When a Mg dopant on a Si site complexed with a B dopant on a Si site in 4H-carborundum (4H polytype, charge -1, spin 1, on the quasi-cubic site of Si and the quasi-cubic site of Si, about C1 symmetry, nucleus: C with 3 Si at 1.85 to 1.86 Å and 1 Mg at 2.16 Å, 3.53 Å from the atom with the most spin) is calculated with HSE06 (remark: the ground state is unsure), the isotropic ¹³C hyperfine coupling constant is 22.5 MHz, the ¹³C anisotropic hyperfine parameter b (A∥ = a + 2b) is 24.5 MHz, the Voronoi atomic spin population ρ is 0.524 electrons, the site-projected net spin of s character (PAW sphere) is 0.016 electrons and the net p-electron spin within the atom's projector augmented-wave sphere is 0.282 electrons. We ran PBEsol on HSE06 geometries on S on a lattice site complexed with B on a lattice site in carbon (space group Fd-3m) (charge 0, spin 1/2, about Cs symmetry, nucleus: C with 4 C at 1.53 to 1.56 Å, 2.47 Å from the atom with the most spin, mean of 2 alike) and found that its isotropic ¹³C hyperfine coupling constant is 44.2 MHz, its ¹³C anisotropic hyperfine parameter b (A∥ = a + 2b) is 0.75 MHz and its Voronoi atomic spin population ρ is 0.021 electrons.